First-principles data

With HSE06 on r2SCAN geometries, we obtain for a Ga atom (bonded to 4 O; 3.77 Å from the defect) at interstitial H (charge +1; as a hydroxyl; nearest metals Zn at 2.6 Å, In at 2.6 Å, In at 2.7 Å, Zn at 2.9 Å and Zn at 3.1 Å) in amorphous InGaZnO4 of low density (5.24 g/cm³) (remark: such values missed their lab check; a learned potential made the glass) a ⁷¹Ga quadrupolar coupling constant C_Q of 23.2 MHz.
Calculations on a Ga atom (bonded to 4 O; 3.57 Å from the defect) at an O vacancy (charge +2; the missing O was bonded to 1 In, 2 Ga and 1 Zn; nearest metals Ga at 2.4 Å, Zn at 2.5 Å, In at 2.5 Å, Ga at 2.8 Å and Ga at 3.6 Å) in amorphous oxide with a metal composition of In:Ga:Zn = 1:2:1 with r2SCAN (remark: such values missed their lab check; a learned potential made the glass) yield a ⁷¹Ga quadrupolar coupling constant C_Q of 11.1 MHz and a quadrupole asymmetry parameter η of 0.70.
Calculations on a Ga atom (bonded to 4 O; 2.90 Å from the defect) at interstitial H (charge -1; as a hydroxyl; nearest metals Zn at 2.4 Å, In at 2.7 Å, In at 2.8 Å, Ga at 2.9 Å and In at 3.1 Å) in amorphous oxide with a metal composition of In:Ga:Zn = 2:2:1 with LAK on r2SCAN geometries (remark: such values missed their lab check; a learned potential made the glass; metals trap two of the electrons, and in HSE06 such forms are almost never as stable as charge +1) yield a ⁷¹Ga quadrupolar coupling constant C_Q of 25.2 MHz.
With HSE06 on r2SCAN geometries, we obtain for a Ga atom (bonded to 4 O; 2.71 Å from the defect) at an O vacancy holding two H (charge 0; as two H on metals; the missing O was bonded to 1 In, 1 Ga and 2 Zn; nearest metals Zn at 1.7 Å, Ga at 1.9 Å, Zn at 2.3 Å, In at 2.4 Å and Zn at 3.5 Å) in amorphous oxide with a metal composition of In:Ga:Zn = 1:3:2 (remark: such values missed their lab check; a learned potential made the glass) a ⁷¹Ga quadrupolar coupling constant C_Q of -21.2 MHz.
With r2SCAN with semicore states, we obtain for a Ga atom (bonded to 5 O at 1.87 to 2.09 Å) in amorphous-phase Ga2O3 (pristine, quenched model 1) (remark: such values missed their lab check; a learned potential made the glass) a ⁷¹Ga quadrupolar coupling constant C_Q of -17.3 MHz.
With r2SCAN, we obtain for a Ga atom (with a share of the trapped electrons; neighbours O at 1.90, 1.90, 2.00 and 2.16 Å; nearest metal In at 2.65 Å; 3.3 Å from the defect) at interstitial H (charge -1; as a hydroxyl; nearest metals Ga at 2.5 Å, Ga at 2.5 Å, Ga at 2.5 Å, In at 2.5 Å and Ga at 3.1 Å) in indium gallium oxide (amorphous, 1 In per 1 Ga) (remark: such values missed their lab check; a learned potential made the glass; metals trap two of the electrons, and in HSE06 such forms are almost never as stable as charge +1; includes a lasting rearrangement of the glass) a ⁷¹Ga quadrupolar coupling constant C_Q of 11.1 MHz and a quadrupole asymmetry parameter η of 0.33.
With LAK on r2SCAN geometries, we obtain for a Ga atom (bonded to 4 O; 3.05 Å from the defect) at interstitial H (charge +1; as a hydroxyl; nearest metals In at 2.6 Å, In at 2.8 Å, In at 2.8 Å, In at 3.0 Å and Ga at 3.1 Å) in amorphous In-Ga-Zn oxide (In:Ga:Zn = 2:1:1) (remark: such values missed their lab check; a learned potential made the glass; the sign means little, as η is near 1) a ⁷¹Ga quadrupolar coupling constant C_Q of 22.8 MHz.